Computed values

Cs2PaSeI5 (I4mm)
functional: r²SCAN shifted to the HSE06 gap with spin–orbit coupling
n_o(589 nm): 2.15
c-axis refractive index at 589 nm: 2.22

Na2Yb2B2TeO10 (P21/c)
functional: r²SCAN shifted to the HSE06 gap
refractive index at 589 nm approximately along c*: 1.69
real part of the refractive index for E ∥ b at 589 nm: 1.70
refractive index at 589 nm for light polarized at 4° to a: 1.72

CsMnTiOF5 (Imma)
functional: r²SCAN+U shifted to the HSE06 gap
refractive index at 589 nm for light polarized along a: 1.88
real part of the refractive index for E ∥ b at 589 nm: 1.59
c-axis refractive index at 589 nm: 1.60

CeHBrCl (P-6m2)
functional: r²SCAN+rVV10 shifted to the HSE06 gap
n_o(589 nm): 1.91
c-axis refractive index at 589 nm: 1.81

Fe10O11F9 (Pm)
functional: r²SCAN+U shifted to the HSE06 gap
real part of the refractive index for E ∥ b at 589 nm: 2.64
refractive index at 589 nm for light polarized at 41° to a: 2.05
RI at 589 nm (43° from the c axis): 3.39

TbYO2(OH)2 (Pm)
functional: r²SCAN shifted to the HSE06 gap
n(589 nm, E ⊥ ab): 1.82
real part of the refractive index for E ∥ b at 589 nm: 1.87
refractive index at 589 nm for light polarized along a: 1.88

Pr2NiZrO6 (P21/c)
functional: r²SCAN+U shifted to the HSE06 gap
RI at 589 nm (24° from the c axis): 2.10
real part of the refractive index for E ∥ b at 589 nm: 2.14
refractive index at 589 nm for light polarized at 11° to a: 2.14

Li7Sr2CuN4 (Imm2)
functional: r²SCAN shifted to the HSE06 gap
refractive index at 589 nm for light polarized along a: 2.63
real part of the refractive index for E ∥ b at 589 nm: 2.48
c-axis refractive index at 589 nm: 2.61

Ag2Nb4O11 (Cc)
functional: r²SCAN shifted to the HSE06 gap
refractive index at 589 nm for light polarized at 6° to a: 2.36
real part of the refractive index for E ∥ b at 589 nm: 2.43
refractive index at 589 nm approximately along c*: 2.51

CsTi2Cl7 (P2/c)
functional: r²SCAN+U+rVV10 shifted to the HSE06 gap
RI at 589 nm (27° from the c axis): 1.87
real part of the refractive index for E ∥ b at 589 nm: 1.90
refractive index at 589 nm for light polarized at 25° to a: 1.99

KLiPb2Br6 (R3)
functional: r²SCAN shifted to the HSE06 gap with spin–orbit coupling
n_o(589 nm): 2.24
c-axis refractive index at 589 nm: 2.22

K3LiU3S8 (R-3m)
functional: r²SCAN+rVV10 shifted to the HSE06 gap
n_o(589 nm): 2.95
c-axis refractive index at 589 nm: 2.06

CaBi7Ti6O24 (P1)
functional: r²SCAN shifted to the HSE06 gap
index of refraction at 589 nm along a principal axis tilted 45° from b: 2.56
RI at 589 nm (35° from the c axis): 2.61
refractive index at 589 nm for light polarized at 35° to a: 2.74

LiYSeS (R3m)
functional: r²SCAN shifted to the HSE06 gap
n_o(589 nm): 2.55
c-axis refractive index at 589 nm: 2.43

Co(N2H5)2(SO4)2 (P-1)
functional: r²SCAN+U+rVV10 shifted to the HSE06 gap
RI at 589 nm (27° from the c axis): 1.63
index of refraction at 589 nm along a principal axis tilted 46° from b: 1.64
refractive index at 589 nm for light polarized at 35° to a: 1.65

CoOF3 (C2/m)
functional: r²SCAN+U+rVV10 shifted to the HSE06 gap
real part of the refractive index for E ∥ b at 589 nm: 1.69
RI at 589 nm (4° from the c axis): 1.73
refractive index at 589 nm nearly normal to the bc plane: 1.92